DFT results

wz-AlN containing Mg and Hf at overall cation-site fractions of 12.5% and 12.5%, with the dopants arranged in unbroken columns along [0001], single-domain configuration, supercell of Al₃₆Mg₆Hf₆N₄₈, σij = 0 for all components | DFT-r2SCAN (remark: not checked against measurements) | elastic constant C11 338 GPa | elastic constant C12 142 GPa | elastic constant C13 114 GPa | elastic constant C33 289 GPa | elastic constant C44 110 GPa
monoclinic ZrO₂(010) sandwiched between TiN(001) electrodes with an excess of 5.5 O atoms/nm², N atom (bonded to 1 N at 1.35 Å and 3 Ti at 2.01 to 2.06 Å; 2.7 Å from the defect's centre; in the electrode's outer plane) at interstitial O (2.4 Å into the electrode from the electrode's outer plane) in a stack | PBEsol ΔSCF on r2SCAN geometries (remark: atoms' shifts narrowly missed their lab check; one small model of the interface; includes a wider rearrangement of the stack; atoms move off their sites) | core-level N 1s binding energy (from the Fermi level, calibrated to one measured line) 397.60 eV | core-level N 1s binding-energy shift (relative to the mean line inside the electrode without the defect) 0.21 eV | initial-state part of the N 1s shift (relative to the mean line inside the electrode without the defect) -0.06 eV | final-state (screening) part of the N 1s shift (relative to the mean line inside the electrode without the defect) 0.27 eV
amorphous form of InGaZnO₄, In atom (neighbours O at 2.11, 2.12 and 2.19 Å; H at 1.98 Å; nearest metal Zn at 2.99 Å; 1.94 Å from the defect) with the most spin in its sphere at an O vacancy holding one H (charge 0; as H on metal; the missing O was bonded to 2 In and 1 Zn; nearest metals In at 1.9 Å, In at 2.2 Å, Zn at 2.4 Å, Ga at 3.4 Å and Ga at 3.6 Å) | HSE06 on r2SCAN geometries (remark: not checked against measurements; a learned potential made the glass; it may ionize in a larger cell; this method's Ga and In couplings were 30 to 70% too small in two measured radicals; the isotropic part lacks core polarization; this form is never the stable one in HSE06) | isotropic ¹¹⁵In hyperfine coupling 5492 MHz | principal ¹¹⁵In hyperfine value (smallest in size) 5420 MHz | principal ¹¹⁵In hyperfine value (middle in size) 5429 MHz | principal ¹¹⁵In hyperfine value (largest in size) 5627 MHz
elementary step CNH* → NH* + C* on Al-terminated θ-phase CuAl₂(001) | harmonic transition-state theory on RPBE//rev-vdW-DF2 | log10 of the forward rate constant in s⁻¹ (200 °C) 3.3 | log10 of the forward rate constant in s⁻¹ (300 °C) 5.0 | log10 of the forward rate constant in s⁻¹ (400 °C) 6.3 | log10 of the backward rate constant in s⁻¹ (300 °C, per site at unit coverages) -7.5
reaction Ru(dmbd)(CO)2* → Ru(CO)2* + dmbd* on Ru(10-15), dmbd: 2,3-dimethylbutadiene | rev-vdW-DF2 (remark: this method missed its lab check; a bond is so stretched that an adsorbate may be little more than its pieces) | activation barrier from the adsorbed reactant 0.45 eV
clean RuAl(110) surface, C atom (bonded to 3 H and O) of intact adsorbed MeOH, areal coverage of 1.00 per square nanometer | r2SCAN+rVV10 | bond length C-H 1.09 Å | bond length C-O 1.44 Å | height above the adsorbate-free surface's top heavy atom 3.2 Å
amorphous form of Ga₂O₃, O atom (bonded to 3 Ga; 3.35 Å from the defect) at interstitial H (charge -1; as a hydroxyl; nearest metals Ga at 2.4 Å, Ga at 2.7 Å, Ga at 2.8 Å, Ga at 2.9 Å and Ga at 3.1 Å) | HSE06 on r2SCAN geometries (remark: such values missed their lab check; a learned potential made the glass; metals trap two of the electrons, and in HSE06 such forms are almost never as stable as charge +1) | quadrupole coupling C_Q of ¹⁷O 6.22 MHz
bare Pt(111), etch step CH3Cl(g) → CH3 (on 1 Pt) + Cl (on 3 Pt) (CH3Cl breaking its C-Cl bond), 1.07 nm² cell | r2SCAN+rVV10 (remark: its electronic state is in doubt) | Cl-C distance at the transition state (a bond that the reaction breaks) 2.36 Å | lower bound on the transition state's imaginary frequency 564 cm-1
Br_ad on Mo(110) | detailed balance with unit sticking on r2SCAN+rVV10//rev-vdW-DF2 (remark: the same calculation in rev-vdW-DF2 missed its lab check on binding energies) | log10 of the desorption rate constant in s⁻¹ (200 °C) -30.4 | log10 of the desorption rate constant in s⁻¹ (300 °C) -22.6 | log10 of the desorption rate constant in s⁻¹ (400 °C) -17.1
cubic TlLu₃C in Pm-3m, no. 221, geometry optimized at the r²SCAN level | r2SCAN+SOC + Boltzmann transport with a constant mean free path (remark: not checked against measurements; its Fermi surface is small, so slight doping could change this greatly) | transverse orbital magnetoresistance Δρ/ρ (averaged over three axes, with field times mean free path at 100 T nm) 6.7 % | transverse orbital magnetoresistance Δρ/ρ (averaged over three axes, with field times mean free path at 1000 T nm) 250 % | longitudinal orbital magnetoresistance Δρ/ρ (averaged over three axes, with field times mean free path at 100 T nm) 2.9 % | longitudinal orbital magnetoresistance Δρ/ρ (averaged over three axes, with field times mean free path at 1000 T nm) 21 %
the gas-phase dissociation NHtBu → (CH3)2CNH + CH3, parent molecule: tert-butylaminyl radical | r2SCAN-D4//ωB97X-D3(BJ) (remark: not checked against measurements) | bond dissociation energy at 0 K 0.57 eV
perovskite BaTiO3 with 1 Ge for Ti in 8 formula units, stress-free, space group R3m, pseudocubic axes a ≤ b ≤ c | DFT (LDA) (remark: not checked against measurements; the cell is polar, so this may be a frozen ferroelectric's response; includes local shifts around the defects) | ionic polarization from formal charges 11.5 μC/cm²
oxidative addition reaction RhCl(CO) + HCl → RhHCl₂(CO) in the gas phase | transition-state theory with Eckart tunneling on CCSD(T)//ωB97X-D3(BJ) (remark: the same calculation in ωB97M-V missed its lab check on rates; needs a change of spin, so may be far slower; may be far slower at low pressure; a path in another spin may be far faster; its basis overbinds saddles with such heavy atoms, so the barrier is probably too low) | log10 of the rate constant in cm³ molecule⁻¹ s⁻¹ (100 °C, triplet path, high-pressure limit) -17.0 | log10 of the rate constant in cm³ molecule⁻¹ s⁻¹ (200 °C, triplet path, high-pressure limit) -15.8 | log10 of the rate constant in cm³ molecule⁻¹ s⁻¹ (300 °C, triplet path, high-pressure limit) -15.0 | log10 of the rate constant in cm³ molecule⁻¹ s⁻¹ (400 °C, triplet path, high-pressure limit) -14.4
Al(CH₃)* + H* → Al* + CH₄* on the Al-terminated Al₃Ti(110) surface | harmonic transition-state theory on rev-vdW-DF2 (remark: this method missed its lab check on barriers; a lower path, on which other bonds change too, may exist) | log10 of the forward rate constant in s⁻¹ (200 °C, per site at unit coverages) -6.5 | log10 of the forward rate constant in s⁻¹ (300 °C, per site at unit coverages) -3.1 | log10 of the forward rate constant in s⁻¹ (400 °C, per site at unit coverages) -0.8 | log10 of the backward rate constant in s⁻¹ (300 °C, per site at unit coverages) -3.7
amorphous 2:2:1 indium-gallium-zinc oxide, O atom (bonded to 2 In and 1 Zn; 2.87 Å from the defect) at interstitial H (charge -1; as H on metal; nearest metals Ga at 1.6 Å, In at 2.7 Å, Zn at 2.8 Å, In at 3.1 Å and Ga at 3.5 Å) | LAK on r2SCAN geometries (remark: such values missed their lab check; a learned potential made the glass; usually not the lowest form at this charge; includes a lasting rearrangement of the glass) | quadrupole coupling C_Q of ¹⁷O 5.32 MHz
an O vacancy near the interface of HfO2/SiO2 on Si(001), 1.6 Å into the amorphous HfO2 from interface 2, the first interface of SiO2 with HfO2, at a site bonded to 3 Hf | DFT-HSE06 (remark: one site in one model) | net spin moment (charge state -1) 1 μB | shortest distance across the vacancy, Hf-Hf (charge state -1) 3.16 Å | largest Hirshfeld spin of one atom, on Hf (charge state -1) 0.33 μB